Computed values

[HSE06 ΔSCF on r2SCAN+rVV10 geometries] α-cristobalite SiO2(101) with 4.9 single silanols per nm², C atom (in C12H15HfO; bonded to 3 C and Hf; one of 2 alike) of the adsorbed product of the step O-Hf(MeCp)2(OMe)* + H2O + H2O → O-Hf(MeCp)2(OH)* + MeOH + H2O (earlier: Hf(MeCp)2Me(OMe) binds at O-H and loses Me as CH4), coverage 0.61 per nm² (remark: its lab check passed, but had no case like this; the product may have lower forms): core-level C 1s binding energy (from the vacuum level of the adsorbate-free surface, calibrated to one measured line) = 290.61 eV
[PBEsol ΔSCF on r2SCAN+rVV10 geometries] clean C54-TiSi₂(001) slab, C atom (bonded to 2 F and C) of intact adsorbed hexafluorobutadiene, areal coverage of 0.64 per square nanometer (remark: its lab check passed, but had no case like this; the thin slab distorts; the surface is metastable, as it has a lower form; at best metastable, as a reacted form is lower): core-level C 1s binding energy (from the Fermi level, calibrated to one measured line) = 289.01 eV